First-principles data

crystal & symmetry & theory & result & measured \\
\hline
zinc-blende GaP & F-43m & PBEsol+D3(BJ) & static k value 12.3 & static permittivity = 11.1 (zincblende, 298 K) \\
Li$_5$Cl$_4$Br & No. 71 & PBEsol & a-axis lattice constant 3.628 angstrom; b-axis length 5.144 angstrom; unit-cell edge length c 18.16 angstrom; mass density 2.512 g/cc; average nearest-neighbor distance ⟨d$_{NN}$⟩ 2.522 angstrom; minimum distance from Br to its nearest neighbors 2.572 angstrom & - \\
Mg$_2$ZnO$_3$ & No. 164 & LDA (VWN) & hole effective mass (harmonic mean over directions) 1.076 mₑ & - \\
Pt$_2$Sb$_3$ & No. 194 & PBE & theoretical energy band gap 0.00 eV & - \\